At the r2SCAN level, the Ti→Mn substitution at the coincident-site-lattice interface of C54 TiSi$_2$(001) and cubic 3C-SiC(111) (Si-terminated) (minimum-energy site, area per solute 0.59 nm², surface cells matched 3:7, θ = 10.7°, ε(SiC) = 1.6% and 1%, a < b < c convention) (remark: an idealized interface, with no sites tried inside the SiC) shows a minimum Mn-Si distance from the solute of 2.37 Å, a minimum Mn-Ti distance from the solute of 3.04 Å, a Bader charge of the Mn solute of 0.21 e, a Hirshfeld-projected local moment on the Mn impurity atom of 2.34 μ_B and a Voronoi volume V$_V$ of solute Mn of 13.7 Å3.